Si(111):CH3 (one CH3 bound to each first-layer Si), etch step (*Si)3Si(CH3) + H2O(g) + H2O(g) → (*Si)3Si(OH) + CH4(g) + H2O(g) (H2O replacing CH3, with a second H2O as the proton's relay), 1.15 nm² supercell | r2SCAN+rVV10 (remark: its k-points omit Γ, so the gap may be too wide) | lowest unoccupied level of the slab (after the step, with any gaseous product gone, relative to vacuum) -2.77 eV